{"compound": "CH4 on fluorinated anatase TiO2(101) (5.2 terminal and 5.2 bridging F per nm²)", "system": "coverage 0.86 × 10¹⁴ cm⁻², molecular state", "method": "r2SCAN+rVV10", "Bader net charge on the adsorbed molecule or its fragments [e]": 0.01, "vacuum level shift upon adsorption [eV]": -0.05}